1. GeS2 in Fdd2, No. 43, substitutional Sn impurity at the Ge site (Sn(Ge)) (site 1 of 2), 1 out of 12: HSE06 length of lattice vector a 10.98 angstrom, b 23.04 angstrom, lattice constant c 8.315 angstrom, average nearest-neighbor distance at the 4-coordinate dopant site 2.404 angstrom, ΔV_atom/V_atom 1.190 %
2. HfTiNi2 in R-3m, No. 166: LDA (remark: doubtful: it includes the strain energy of another functional's geometry) formation energy -0.40 eV/atom
3. Fe2Co5Si in Pbam, No. 55: PET-OMat-S (machine-learned potential) lowest Γ-point phonon frequency excluding acoustic modes (imaginary reported as negative) 79.58 cm^-1
4. SmRh2B2C(1 0 0) surface in I4/mmm, No. 139, film 3.8 angstroms in thickness: PBEsol+U electron work function 4.00 eV
5. Ba2SrPd4Sn3 in P-4m2, No. 115, neutral vacancy on the Pd sublattice (V(Pd)) (site 3 of 3), supercell size: 30 atoms: HISS DOS near EF (about ±0.4 eV) 0.514 states/eV per atom
6. MnFe2Si in Fm-3m, Be substituting for Mn, 1 in 8: PBEsol+DMFT max. long-lived d moment (PM state) 2.666 Bohr magnetons, largest instantaneous d-shell magnetic moment 3.013 Bohr magnetons
7. Zr4Zn3Al(1 1 0) surface in P4/mmm, No. 123, film 6.5 angstroms in thickness: r2SCAN electron work function 3.86 eV
8. Zr5TiN6 in P-6, No. 174: PBEsol DOS near EF (about ±0.4 eV) 0.556 states/eV per atom, mixing energy relative to TiN and ZrN in the P-62m structure 25.99 meV atom⁻¹
9. Sb2S2Te in R3m, No. 160, isolated sheet, number of layers: 1: r²SCAN+D3(BJ) electron effective mass m* 0.20 m_e
10. BaRh2Zn2 in I4/mmm, No. 139, substitutional La impurity at the Ba site (La(Ba)), 1 out of 5: r2SCAN length of lattice vector a 4.529 angstrom, lattice constant c 9.740 angstrom, average nearest-neighbor distance at the 18-coordinate dopant site 3.392 angstrom, ΔV_atom/V_atom -2.362 %
11. BaW3Se3 in P63/m, No. 176: TPSS (remark: doubtful) DOS near EF (about ±0.4 eV) 0.359 states/eV per atom
12. K2MnHgCl6(1 1 0) surface in P-1, No. 2, film 7.2 angstroms in thickness: GAM (remark: not the ground state) magnetic moment per atom 0.50 μB per atom